DFT results

Q: What does r2SCAN+rVV10 give for monoclinic ThIBr3 (C2/m)?
A: The absolute value of the nuclear quadrupole coupling constant of iodine is 330 MHz and the highest zero-field quadrupole resonance frequency of the I nuclei is 95.2 MHz.

Task: estimate the DFT (r2SCAN) result for NiAs-type CrSb (P6_3/mmc).
Answer: ε1 at 633 nm 9.9 and optical dielectric constant (imaginary part, 633 nm) 19

Task: estimate the DFT (r2SCAN) result for tetragonal ZrNbAg2Ge4 (P4mm).
Answer: avg. Im ε_inter for λ from 800 to 2500 nm 35

Task: estimate the r2SCAN+rVV10 result for monoclinic C4H4O4 (Pc).
Answer: C 2p orbital occupancy per atom 2.4, barycentre of the filled part of the C 2p band referenced to the valence band edge Ev -4.78 eV, H 1s orbital occupancy per atom 0.5, barycentre of the filled part of the H 1s band referenced to the valence band edge Ev -6.02 eV, O 2p orbital occupancy per atom 4.7 and barycentre of the filled part of the O 2p band referenced to the valence band edge Ev -3.27 eV

Q: What does r2SCAN shifted to the HSE06 gap give for monoclinic Rb2Ga2O(BO3)2 (P2_1/c)?
A: The static refractive index n(0) is 1.58, the optical dielectric constant is 2.51, the 589 nm refractive index is 1.60, the optical anisotropy Δn in the long-wavelength limit is 0.016, the birefringence value (Δn) at λ = 589 nm is 0.016 and the Abbe number (νd) is 62.

Task: estimate the DFT (r2SCAN) result for cubic TiNbCrMn (F-43m).
Answer: Mn 3d orbital occupancy per atom 5.9 and band center ε_3d − EF of occupied Mn states -1.69 eV

Q: What does DFT (r2SCAN) give for tetragonal Sr2MgPt4Ge3 (P-4m2)?
A: The ε1 at 633 nm is -7.0 and the optical dielectric constant (imaginary part, 633 nm) is 11.

Task: estimate the r2SCAN shifted to the HSE06 gap result for trigonal RbInMo2O8 (P-3m1).
Answer: ordinary refractive index at 589 nm 1.82 and nc(589 nm) 1.86

Q: What does r2SCAN+rVV10 give for rhombohedral RbAg2BiBr6 (R3)?
A: The average Bader charge of Rb is 0.86 e, the average Bader charge of Ag is 0.53 e, the average Bader charge of Bi is 1.52 e and the average Bader charge of Br is -0.57 e.

Q: What does DFT (r2SCAN) give for hexagonal Li2IrSi3 (P6_3/mmc)?
A: The atomic volume is 14.1 Å^3/atom.

Task: estimate the DFT (r2SCAN) result for tetragonal Ca2Pd7InP3 (I-4m2).
Answer: atomic volume 17.2 Å^3/atom

Q: What does DFT (r2SCAN) give for orthorhombic Ca2Pd2Ge3 (Cmcm)?
A: The calcium 3d density of states at the Fermi energy per eV per calcium atom is 0.24, the palladium 4d density of states at the Fermi energy per eV per palladium atom is 0.20, the germanium 4s density of states at the Fermi energy per eV per germanium atom is 0.021 and the germanium 4p density of states at the Fermi energy per eV per germanium atom is 0.34.